First-principles data

Compound, Case, Functional, Remark, Result
"SiF3CH3_ad → SiF2CH3_ad + F_ad on δ-Ni2Si (100) (Ni-terminated, axes b < a < c)", -, r2SCAN+rVV10//rev-vdW-DF2, the same calculation in rev-vdW-DF2 missed its lab check; the saddle is mainly another motion than the bond's breaking, activation barrier relative to the adsorbed reactant 1.15 eV; E_TS relative to the gas-phase reactant 0.54 eV
(0001) surface of β-Si3N4 bearing 6.0 NH2 and 6.0 NH per square nanometer, "band of the scissor of NH2 bonded to Si (4 modes per cell) at the reacting site before the step N-H* + Hf(MeCp)2Me(OMe) → N-Hf(MeCp)2(OMe)* + CH4, 1.5 nm² cell", GGA-PBEsol, "not checked against measurements; rough, from few k-points", total in-plane IR intensity per cell (both components added) 46 km/mol
gaseous Ni(CO)(PF3), name: carbonyl(trifluorophosphine)nickel, B2GP-PLYP-D3(BJ)//ωB97X-D3(BJ), not checked against measurements; the double hybrid and the other functionals disagree, vertical ionization energy 9.38 eV; adiabatic ionization energy (AIE) 8.81 eV
CF3⁺ + SnH2 + 2e⁻ fragmentation channel of gas-phase SnH2(CF3) under electron impact, -, ωB97M-V//ωB97X-D3(BJ), not checked against measurements, thermochemical reaction threshold ΔE(0 K) 10.63 eV
"slab model of the orthorhombic Pca21 ZrO2 (100) surface (free-standing, 6 cation layers)", "polar axis c, with 2 × (O replaced by NH) on each face per 26 Å² cell", one-shot HSE06 on r2SCAN+rVV10 orbitals and geometries, not checked against measurements; sensitive to the arrangement of H; the k-mesh can miss a band edge, ionisation energy (mean of both faces) 6.09 eV; χ (mean of both faces) 1.80 eV; calculated energy gap (counting any surface states) 4.3 eV
bare (001) surface of C54-TiSi2, "C atom (in C6H7; bonded to H and 2 C, and to Ti of the surface; one of 4 alike) of reacted Pt(MeCp)Me3 (split into C3H9Pt (on Si and Ti) and C6H7 (on Ti)), coverage 0.64 per nm²", r2SCAN ΔSCF on r2SCAN+rVV10 geometries, "its lab check passed, but had no case like this; the thin slab distorts; the surface is metastable, as it has a lower form; other products may be lower", binding energy E_b of the carbon 1s level with respect to the Fermi energy after calibration to one experimental line 284.41 eV
N on O's site in amorphous In-Ga oxide (In:Ga = 3:1), "charge 0, with N bonded to In at 2.18 Å, In at 2.22 Å, In at 2.28 Å", r²SCAN, a learned potential made the glass, Bader charge on that N atom -1.15 e
bare ruthenium(0001), "(cyclopentadienyl)trimethoxohafnium adsorbed on a full inhibitor layer of aniline (bound by aniline → C6H6N* + ½ H2; 1.9 per nm²), 1.57 nm² cell", r2SCAN+rVV10, -, "shortest oxygen–hydrogen distance, from the molecule to an inhibitor 2.29 Å; shortest distance from the molecule's O to the surface's Ru 2.34 Å; shortest hafnium–nitrogen distance, from the molecule to an inhibitor 2.27 Å; Δz of the precursor's Hf from the undisturbed layer's top heavy atom, positive above it 1.7 Å; Bader charge of the adsorbate -0.06 e"
pristine amorphous Al2O3, "methoxo(methyl)bis(methylcyclopentadienyl)hafnium adsorbed, 1.11 nm² cell", rev-vdW-DF2//r2SCAN+rVV10, this method missed its lab check on desorption; one patch of a glass that a learned potential made; the adsorbed molecule has a nearly broken bond, non-dissociative adsorption energy (negative if bound) -2.49 eV
aqueous [GaF4(H2O)2]⁻, "octahedral, singlet", B3LYP-D4/C-PCM with no outer waters, -, O-H bond distance (most positive H) 0.972 Å; ZPE correction 148.3 kJ mol⁻¹; Ga coordination number 6
a polycrystalline C11b WSi2 interconnect line with a 1 nm nonconducting liner, "trench twice as deep as wide, 295 K, diffuse walls, grain length a third of the conductor's width", LAK + a Boltzmann-Landauer line model, not checked against measurements; some of the line model's inputs missed their lab checks; the grain boundaries' resistance may depend on the cell; the grain boundaries' resistance may not be converged; another form of a grain boundary would change it, R_line per unit length at trench CD = 12 nm 26600 Ω/μm
the gas-phase dissociative ionization e⁻ + HfMeCl → HfMe + Cl⁺ + 2 e⁻, -, ωB97M-V//ωB97X-D3(BJ), not checked against measurements, thermochemical reaction threshold ΔE(0 K) 18.16 eV
"solid Cu(C9H27Si4)(C5H8N2) (C9H27Si4 has SMILES C[Si](C)(C)[Si-]([Si](C)(C)C)[Si](C)(C)C, C5H8N2 has SMILES Cn1[c-][n+](C)cc1)", "molecular crystal, space group C2/c, 4 formula units per primitive cell", PBE0-D4//rev-vdW-DF2, the same calculation in rev-vdW-DF2 missed its lab check on differences between like compounds, vibrationless sublimation energy Δ_subE at 0 K 129.3 kJ mol⁻¹; estimated sublimation enthalpy ΔH_sub at 298 K (static ΔE_sub − 2RT) 124.3 kJ mol⁻¹; D4 contribution to ΔE_sub (static) 134.8 kJ mol⁻¹
a-SiO2 (4.1 OH/nm²), "reaction O-H* + Hf(MeCp)2Me(OMe) → O-Hf(MeCp)2(OMe)* + CH4 (Hf(MeCp)2Me(OMe) = methoxo(methyl)bis(methylcyclopentadienyl)hafnium) at a full inhibitor layer of acetic acid (bound by AcOH + OH* → C2H3O2* + H2O; 3.4 per nm²), less one molecule per cell,, 1.45 nm² cell, gas at 10 Pa", transition-state theory on rev-vdW-DF2//r2SCAN+rVV10, not checked against measurements; one patch of a glass that a learned potential made; the slab has a lower form; with estimated vibrations, "Arrhenius E_a of the reaction from the adsorbed state at 250 °C 0.95 eV; log10 of the surface reaction rate constant relative to the adsorbed state, k in s⁻¹, T = 250 °C 3.8; decadic logarithm of the reverse reaction rate constant, k in s⁻¹, at 250 °C -6.3; log10 γ (γ = reaction probability per collision) at 250 °C -6.6"
"bare Si(100), with buckled dimers (p(2×2))", "band of the antisymmetric deformation of CH3 bonded to Si (6 modes per cell) at the reacting site after the step SiMe3Cl → SiMe3* + Cl*, 1.2 nm² cell", GGA-PBEsol, the product may have lower forms, ω_harm (intensity-weighted mean) 1371 cm⁻¹
amorphous Al2O3/amorphous InGaZnO4 heterostructure, "O atom (bonded to 1 H at 0.97 Å, 1 Al at 1.94 Å, 1 Cu at 2.09 Å and 1 Ga at 2.10 Å; bonded to the added H and Cu; 0.7 Å into the amorphous InGaZnO4 from the interface) at Cu on Ga's site with added H (charge 0; spin moment 1 μB; 1.6 Å into the amorphous InGaZnO4 from the interface) in a stack", r2SCAN ΔSCF on HSE06 geometries, atoms' shifts narrowly missed their lab check; one small model of the interface; the mean of any spin-split line, "ΔBE (O 1s, same atom, with defect minus without) 1.66 eV"
fluorinated m-ZrO2(-111) with 18.0 F/nm², "reaction Zr* + 4 F* + 2 HI(g) → Zr vacancy + ZrF2I2(g) + 2 HF(g) at a top Zr atom (originally bonded to already come out onto the surface, 6.4 Å from its site, and has 6 F), in a rebuilt form of the surface, 1.33 nm² cell", ωB97M-V//r2SCAN+rVV10, "r2SCAN+rVV10 missed its lab check on which materials etch; the surface has many rebuilt forms, and lower ones may exist; the surface is metastable, as it has a lower form", overall reaction energy per atom removed 3.25 eV
gas-phase reaction MoCpMe(CO)3 + H2 → MoHMe(CO)3 + CpH, -, ωB97M(2)//PBE0-D3(BJ), not checked against measurements; the saddle lies below the separated products; oxidative addition wasn't searched, "H_TS − ΣH(separated reactants) at 298 K, one step 260.1 kJ mol⁻¹"
"Si–Si scission by OH⁻(aq) at SiF-Si in the Si(100) cluster model (dimer backbond, H-terminated Si9 cage)", "3 further explicit waters, etchant at 1 mol/L, associative path", LC-ωPBE-D3(BJ)/SMD//B3LYP-D4, this method missed its lab check, ΔG_PC relative to isolated reactants (T = 25 °C) -97.7 kJ mol⁻¹
amorphous Si42C10O64 cell representing H-free SiOC with 9 at.% C, "one HCl molecule, at one cell's lowest site, centred 3.16 Å from the nearest atom of the undisturbed glass, closest contact H to O 1.96 Å, at rest", r2SCAN+rVV10, "the glass is a bond-switching model; for the intact gas, which may also react with the glass", net charge of the molecule from Bader analysis -0.01 e; molecular bond length 1.292 Å; maximum displacement magnitude among the glass matrix atoms 0.03 Å; strain energy E_strain of the host glass 0.02 eV
"slab model of the orthorhombic Pca21 HfO2 (001) surface (free-standing, 6 cation layers)", "polar axis c, 1×2 cell, with 2 × (OH⁻ added on the positive face and H⁺ added on the negative face), doped with 1 Al for Hf and 1 F for O per 52 Å² cell, dopants in the middle layers", one-shot HSE06 on r2SCAN+rVV10 orbitals and geometries, not checked against measurements, solution energy (taking up corundum and HF and giving off monoclinic HfO2 and H2O) 0.033 eV per Al
amorphous In-Ga-Zn oxide (In:Ga:Zn = 3:1:2), "O atom (neighbours Zn at 1.98 Å (which has 5 O), In at 2.06 Å (5 O), In at 2.18 Å (5 O); 3.78 Å from the defect) at an O vacancy holding one H (charge -1; as H on metal; the missing O was bonded to 3 In; nearest metals In at 1.5 Å, In at 2.2 Å, Ga at 2.5 Å, In at 2.7 Å and In at 3.5 Å)", LAK ΔSCF on r2SCAN geometries, "not checked against measurements; a learned potential made the glass; it may ionize in a larger cell; metals trap two of the electrons, and in HSE06 such forms are almost never as stable as charge +1; includes a lasting rearrangement of the glass; without the cell's charged background, about 0.2 eV higher per unit of positive charge", ΔE_B(O 1s) with respect to the pristine-film O average -0.92 eV
amorphous form of InGaZnO4, "O atom (bonded to 2 In and 1 Ga; 2.82 Å from the defect) at interstitial H (charge -1; as H on metal; nearest metals Ga at 1.9 Å, In at 1.9 Å, Ga at 3.2 Å, Ga at 3.2 Å and Ga at 3.4 Å)", HSE06 on r2SCAN geometries, such values missed their lab check; a learned potential made the glass; usually not the lowest form at this charge; includes a lasting rearrangement of the glass, nuclear quadrupole coupling constant C_Q of ¹⁷O 5.25 MHz
the gas-phase dissociative electron attachment e⁻ + Sc(NH2)2 → Sc(NH2) + NH2⁻, -, CCSD(T)//ωB97X-D3(BJ), not checked against measurements; spin-contaminated, thermochemical reaction threshold ΔE(0 K) 3.12 eV